Calculated properties

Q: What does HSE06 give for sulfur replacing nitrogen in hexagonal boron nitride (remark: this method missed its lab check on levels)?
A: The spectral width of the emission at room temperature (h⁺ capture, initial q = 0) is 0.59 eV.

Q: What does DD-RSH-CAM give for fluorine replacing oxygen in cubic yttrium(III) oxide (Ia-3) (remark: a lower state may be missing; this method missed its lab check on levels)?
A: The spectral width of the emission at room temperature (h⁺ capture, initial q = 0) is 0.72 eV.